Simulation summary

PBEsol on HSE06 bands with spin–orbit coupling predicts that chalcopyrite GaAlP$_2$ (+3% biaxial strain in the (001) plane) has a directionally averaged electron mobility at 300 K of 355.5 cm²/(V s), a mean μ$_e$ in the strained plane at 300 K of 481.1 cm²/(V s), an electron mobility μ$_e$ normal to the strain plane at 300 K of 104.3 cm²/(V s), a hole mobility μ$_h$ at 300 K (averaged over directions) of 440.0 cm²/(V s), an average hole mobility in the strained plane at 300 K of 352.0 cm²/(V s) and a p-type carrier mobility at 300 K, perpendicular to the plane of applied strain of 616.0 cm²/(V s).